First-principles data

Task: estimate the HSE06 result for LaNi2Ga [P63/mmc].
Answer: near-Fermi-level density of states (DOS, window half-width ≈ 0.2 eV) 0.546 states/eV per atom, G_H 30.76 GPa, isotropic Young's modulus in the Voigt–Reuss–Hill (VRH) scheme 82.76 GPa, C11 164.7 GPa, C12 76.89 GPa and C13 57.48 GPa

Q: What does HSE06 give for WPtNi2Al4 [R3m] (+0.75% uniaxial strain along [11-20])?
A: The near-Fermi-level density of states (DOS, window half-width ≈ 0.2 eV) is 0.396 states/eV per atom, the strain energy per atom is 0.214 meV/atom and the σ_uniaxial (tensile > 0) is 0.687 GPa.

Q: What does PBEsol give for In2CuAg2 [C2/m, #12] ((010) plane strained biaxially by +1.5%)?
A: The near-Fermi-level density of states (DOS, window half-width ≈ 0.2 eV) is 0.297 states/eV per atom, the strain energy per atom is 3.211 meV/atom and the mean in-plane normal stress in the tension-positive convention is 1.823 GPa.

Task: estimate the optB88-vdW result for SiSb [R3m, #160].
Answer: near-Fermi-level density of states (DOS, window half-width ≈ 0.2 eV) 0.025 states/eV per atom

Task: estimate the PBEsol result for GaCdAgTe2Se [Cc, #9] ((100) plane strained biaxially by -3%).
Answer: strain energy per atom 14.11 meV/atom and mean in-plane normal stress in the tension-positive convention -2.525 GPa

Q: What does PET-OMat-S (machine-learned potential) give for TiCr2Te2Se2 [Cm, #8] (-1% uniaxial deformation along [100])?
A: The strain energy per atom is 0.467 meV/atom and the σ_uniaxial (tensile > 0) is -0.674 GPa.

Task: estimate the r2SCAN result for Zn4CdSSe4 [I-4m2, #119].
Answer: effective mass of electrons 0.13 m₀

Task: estimate the r2SCAN+D3(BJ) result for VHf2S6 [R-3, #148] (P = 1 GPa).
Answer: ΔV/V_0 -2.620 %

Task: estimate the PBEsol result for Ru2CuAl6 [C2/m] (Immm order).
Answer: mean atomic volume 16.4 Å³ per atom

Task: estimate the MACE-MPA-0 (machine-learned potential) result for NiSr3As2O9 [P-3m1, #164].
Answer: G_H 86.66 GPa, isotropic Young's modulus in the Voigt–Reuss–Hill (VRH) scheme 214.3 GPa, C11 258.6 GPa, C12 74.53 GPa, C13 66.80 GPa and C33 286.8 GPa

Q: What does HSE06 give for Co6W7 [R-3m, #166] ((10-10) plane strained biaxially by -1.2%)?
A: The near-Fermi-level density of states (DOS, window half-width ≈ 0.4 eV) is 0.490 states/eV per atom.

Task: estimate the r2SCAN result for Ni3Pu [Pm-3m, #221] (remark: doubtful; without LO-TO splitting).
Answer: highest Γ-point phonon frequency 200 cm⁻¹

Q: What does GAM give for Al2HgPo4 [I-4, #82] ((001) plane strained biaxially by +3%)?
A: The mean atomic volume is 40.9 Å³ per atom.

Q: What does MACE-MPA-0 (machine-learned potential) give for CuMn7O8 [P4/mmm, #123] (remark: not the ground state)?
A: The C44 is 71.35 GPa, the Poisson's ratio (Voigt–Reuss–Hill average) is 0.374, the longitudinal sound velocity v_l (polycrystalline) is 6.272 km s⁻¹, the v_t (polycrystal) is 2.812 km s⁻¹ and the θ_D from elastic constants is 419.0 K.

Q: What does PBEsol give for MnP-type NiSi [Pnma] (+4.5% shear strain between [001] and [010])?
A: The near-Fermi-level density of states (DOS, window half-width ≈ 0.2 eV) is 0.273 states/eV per atom, the strain energy per atom is 8.713 meV/atom and the shear component of the stress tensor is 5.171 GPa.

Q: What does r2SCAN give for MoIrO5 [Amm2, #38] (P = 2 GPa)?
A: The cell parameter a is 3.753 Å, the cell length b is 3.909 Å, the unit-cell parameter c is 12.35 Å, the density is 6.752 g cm⁻³, the average nearest-neighbor distance is 1.880 Å and the shortest center-to-vertex distance in the O coordination polyhedron is 1.766 Å.